Simulation summary

LAK on r2SCAN geometries predicts that an O atom (bonded to 1 In and 3 Zn; 3.88 Å from the defect) at an O vacancy holding two H (charge +2; as one H on metal and a hydroxyl; the missing O was bonded to 1 Ga and 2 Zn; nearest metals Ga at 2.1 Å, Zn at 2.2 Å, Zn at 2.5 Å, Zn at 3.3 Å and Ga at 3.9 Å) in reduced-density amorphous InGaZnO$_4$ (ρ = 5.53 g cm⁻³) (remark: such values missed their lab check; a learned potential made the glass) has a ¹⁷O quadrupole coupling constant (C_Q) of 1.81 MHz.